DFT results

At the HSE level, interstitial H next to interstitial N in wurtzite GaN (P63mc) (charge +1, spin 1/2, about C1 symmetry, nucleus: Ga with 4 N at 1.95 to 1.97 Å, 2.91 Å from the atom with the most spin) (remark: the isotropic part lacks core polarization) shows a ⁶⁹Ga principal hyperfine coupling constant (smallest in magnitude) of -11.5 MHz, a ⁶⁹Ga principal hyperfine coupling constant (second largest in magnitude) of -13.9 MHz and a largest-magnitude principal value of the ⁶⁹Ga hyperfine tensor of -14.1 MHz.